* HgPtSe3 (R-3): r²SCAN+rVV10 (remark: the crystal is unstable) energy release (−ΔE) on reactive uptake of O2 2.59 eV per molecule
* CsNiO3 (P6_3/mmc): r2SCAN meta-GGA average volume per atom 17 A^3/atom
* MnCrCl6 (C2): r²SCAN+U average volume per atom 24 A^3/atom
* Hf3ZrOs5Sn (R-3m): r2SCAN meta-GGA calculated band gap Eg 0.2 eV